Compound; Symmetry; Case; Method; Remark; Result
trigonal C4Si2TiW; #156; tin-on-silicon substitution (site 2 of 2), 25% Sn; HSE06; -; density of states within about 0.4 eV of the Fermi level 0.222 states/eV per atom
monoclinic Co4Fe3Ni5; #10; neutral iron antisite on the cobalt site (next to 1 Co, 4 Fe and 7 Ni), 24-atom cell; BEEF-vdW; -; "density of states within about 0.4 eV of the Fermi level 0.813 states/eV per atom; spin polarisation near the Fermi level -52.03 %; net spin moment of the cell 35.73 μB; largest spin moment on one atom 2.687 μB"
hexagonal InLaZn; #186; lead-on-indium substitution, 1 in 8; MS1; -; density of states within about 0.4 eV of the Fermi level 0.407 states/eV per atom
PdSe2; Pa-3; Mo substituting for Pd, 1 in 8; HISS; -; density of states within about 0.4 eV of the Fermi level 0.422 states/eV per atom
trigonal Si5Yb3; #157; zinc-on-silicon substitution (3-fold site), 1 in 15; BEEF-vdW; -; density of states within about 0.4 eV of the Fermi level 0.425 states/eV per atom
Sr2Ir3CuGa4; P-4m2; -; optB88-vdW; -; density of states within about 0.4 eV of the Fermi level 0.454 states/eV per atom
tetragonal Al4Ca2InPt3; #115; mercury-on-indium substitution, 1 in 4; PBEsol; -; density of states within about 0.4 eV of the Fermi level 0.473 states/eV per atom
Pt8Si; I4/mmm; -; r2SCAN; -; density of states within about 0.4 eV of the Fermi level 0.852 states/eV per atom
HfTiSe3Te; P21/m; neutral Cu interstitial, 24-atom cell; HSE06+D3(BJ); -; density of states within about 0.4 eV of the Fermi level 0.315 states/eV per atom
Zr5In2Sn; I4/mcm; Ge substituting for In, 1 in 8; SG4; -; density of states within about 0.4 eV of the Fermi level 1.097 states/eV per atom
IrPt2PdSi4; Pm; Ge substituting for Si (site 4 of 4), 25% Ge; PBEsol; -; density of states within about 0.4 eV of the Fermi level 0.240 states/eV per atom
trigonal Al7Zn2; #162; -; PBEsol; doubtful; density of states within about 0.4 eV of the Fermi level 0.337 states/eV per atom
WRh3Al2; P4/mmm; -; r2SCAN; -; "density of states within about 0.4 eV of the Fermi level 0.357 states/eV per atom; shear modulus (Hill average) 141.6 GPa; Young's modulus (Hill average) 356.9 GPa; elastic constant C11 460.2 GPa; elastic constant C12 123.4 GPa; elastic constant C13 171.5 GPa"
trigonal AlInLa2Pd4; #164; tin-on-indium substitution, 1 in 4; HSE12; -; density of states within about 0.4 eV of the Fermi level 0.366 states/eV per atom
tetragonal MnNi5P; #123; platinum-on-nickel substitution (11-fold site), 1 in 20; r2SCAN; -; "density of states within about 0.4 eV of the Fermi level 0.627 states/eV per atom; spin polarisation near the Fermi level 3.49 %; net spin moment of the cell 18.23 μB; largest spin moment on one atom 3.810 μB"
MoCo2Ni; Fmmm; -; HSE06; -; "density of states within about 0.4 eV of the Fermi level 0.597 states/eV per atom; shear modulus (Hill average) 134.3 GPa; Young's modulus (Hill average) 348.3 GPa; Poisson's ratio (Hill average) 0.296; longitudinal speed of sound in a polycrystal 6.775 km/s; transverse speed of sound in a polycrystal 3.644 km/s"